Task: estimate the DFT-r2SCAN result for Si at the Al position in zinc-blende AlP [F-43m, No. 216] (net charge +1 e).
Answer: displacement of Si from the lattice site 0.00 Å

Q: What does DFT-r2SCAN give for Si at the Sb position in GaSb (net charge -1 e)?
A: The displacement of Si from the lattice site is 0.00 Å.

Q: What does DFT-r2SCAN give for Si at the N position in c-BN (charge state +2, 3 unpaired electrons)?
A: The displacement of Si from the lattice site is 0.00 Å.

Q: What does DFT-r2SCAN give for Si at the Ge position in argutite (GeO2) (electrically neutral)?
A: The displacement of Si from the lattice site is 0.00 Å.

Q: What does DFT-r2SCAN give for Si at the In position in InP (net charge +1 e)?
A: The displacement of Si from the lattice site is 0.00 Å.

Task: estimate the DFT-r2SCAN result for Si at the Zn position in ZnInGaO4 [R3m, No. 160] (ordered structure, +2 charge state).
Answer: displacement of Si from the lattice site 0.11 Å